Formula  Symmetry  Case  Theory  Remark  Result
amorphous indium-zinc oxide (1:5 In:Zn)  -  O atom (neighbours Zn at 1.89 Å (which has 3 O), Zn at 1.97 Å (4 O), Zn at 2.01 Å (4 O), In at 2.23 Å (4 O); 3.37 Å from the defect) at an O vacancy holding one H (charge 0; as H on metal; the missing O was bonded to 3 In; nearest metals In at 2.1 Å, In at 2.2 Å, In at 2.8 Å, In at 3.5 Å and Zn at 3.6 Å)  DFT-r2SCAN  a learned potential made the glass; it may ionize in a larger cell; this form is never the stable one in HSE06  net s spin on the atom (in its PAW sphere) 0.008 electrons; net p spin on the atom (in its PAW sphere) 0.055 electrons
N₂ on clean β-Si₃N₄(0001)  -  0.67 intact molecules per nm²  r²SCAN+rVV10  the surface is metastable, as it has a lower form  net Bader charge on the adsorbate -0.06 e; vacuum level shift on adsorption -0.34 eV
TaN (tantalum nitride)  P6̄2m  iodine trapped by the nitrogen vacancy, I coordinated by 5 Ta and 6 N  PBEsol on rescaled r²SCAN geometries  not checked against measurements; the small cell strains the interstitial, raising its energy; the small cell strains the trapped impurity, raising its energy  binding energy of interstitial I to the vacancy (positive if they attract, without zero-point energy) 3.30 eV; binding energy of interstitial I to the vacancy (positive if they attract, with zero-point energy from r2SCAN) 3.30 eV
fluorinated m-ZrO₂(1̄11) with 18.0 F/nm²  -  reaction ZrCl2* + F* + SiCl4(g) → ZrCl3* + SiFCl3(g) at a top Zr atom (originally bonded to 6 F; already out on the surface, 6.4 Å from its lattice site), rebuilt surface, 1.33 nm² simulation cell  RPBE//r²SCAN+rVV10  not checked against measurements; the surface has many rebuilt forms, and lower ones may exist; the surface is metastable, as it has a lower form  reaction energy of the ligand's uptake -0.09 eV
fluorinated monoclinic HfO₂(1̄11) surface (18.3 F/nm²)  -  surface Hf atom (bonded to 7 O and F; 5.5 Å below the adsorbate-free surface's top heavy atom) beside intact adsorbed AlEt3, surface coverage 0.76 nm⁻²  HSE06 ΔSCF on r²SCAN+rVV10 geometries  its lab check passed, but had no case like this; the surface is metastable, as it has a lower form; partly dissociated, with a bond stretched by over 18%; a bond of the surface opens; less sure for a transition metal in a compound  core-level Hf 4f7/2 binding-energy shift (relative to the substrate's own line) 0.07 eV
hexagonal GaN (P63mc) with Hg substituting for 6.25% of the Ga atoms (2.7×10²¹ cm⁻³)  -  periodic dopants in charge state q = 0, undoped lattice parameters from r2SCAN, w/o SOC  TASK on r²SCAN geometries  not checked against measurements; the valence band edge is ill-defined  shift on doping of the lowest level into which the valence band edge splits (minority spin) -0.183 eV; spectral weight of the lowest level into which the valence band edge splits (minority spin) 63 %; shift on doping of the second-lowest level into which the valence band edge splits (minority spin) 0.887 eV; spectral weight of the second-lowest level into which the valence band edge splits (minority spin) 28 %
amorphous HfAl₂O₅ with one added Ti atom  -  in the 0 charge state, mean over the most stable site of each cell  r²SCAN+rVV10 on r²SCAN geometries  not checked against measurements; a learned potential made the glass; an electronic state is unsure; the glass settled further in some cells  solution energy (against bulk Ti) 1.05 eV; solution energy (against a free Ti atom) -3.82 eV
Ru₂Al₃  I4/mmm  Au diffusion via vacancies, on the Ru sublattice, in a pair with one Ru vacancy  DFT-r2SCAN  -  Bader charge of Au (in the lowest state) -2.42 e; magnetic moment of Au (in the lowest state) 0 μB; relaxation volume (in the lowest state) 2.7 Å³; shortest Au-Al distance (in the lowest state) 2.60 Å; shortest Au-Ru distance (in the lowest state) 2.93 Å